Task: estimate the MACE-MPA-0 (machine-learned potential) result for ordered CdGa0.5In1.5O4 in R-3m, No. 166.
Answer: lowest optical phonon frequency at Γ (imaginary shown as negative) 82.57 1/cm